Computed values

Sc₃In₂AlN₆ in P4mm, neutral scandium vacancy defect (Vac_Sc) (site 2 of 3), 48-atom supercell, referenced to the pure elements by MACE-MPA-0+D3(BJ) (machine-learned potential) => formation energy 6.80 eV
GaAl₂SbAs₂ in I4̄m2, (100) facet, d_slab = 8.4 Å by RPBE => electron affinity 3.77 eV